First-principles data

Within hybrid DFT (HSE06), W_Ga with added H near the a-SiO2/a-InGaZnO4 interface (6.1 Å from interface 1 on the amorphous InGaZnO4 side) (remark: one site in one model; one charge is only metastable; the glass itself may hold the carrier; the passivant doesn't stay bonded at the defect; includes a wider rearrangement of the stack; an unsure charge correction; this method missed its lab check) is found to have an Et − Ev (+3/+2), a-InGaZnO4 of 3.01 eV.
an O vacancy with 2 of its neighboring O swapped for 2 N, near the a-Al2O3/a-InGaZnO4 interface (5.1 Å from interface 1 on the amorphous Al2O3 side) was studied in HISS (remark: one site in one model; the glass itself may hold the carrier; the defect moves or rebonds away from this site; includes a wider rearrangement of the stack; the same calculation in HSE06 missed its lab check), where its Et − Ev (+2/0), a-InGaZnO4 equals 2.75 eV.